LiBa4Ta3O12 (space group P6_3mc) by PBE+D3 => formation energy -3.05 eV per atom
zincblende AlAs (space group F-43m) by PBE+D3 => electronic permittivity 9.30 [measured: electronic permittivity = 8.16 (sphalerite, extrapolated to high frequency)]
ceria (CeO2) (space group Fm-3m) by LAK => TO phonon at Γ 243 cm⁻¹ [measured: zone-centre TO phonon = 275 cm⁻¹ (F1u mode)]
Sn2P2Se6 (space group P2_1/c) by r²SCAN0 => calculated band gap 2.79 eV [measured: band gap = 1.73 eV (single crystal)]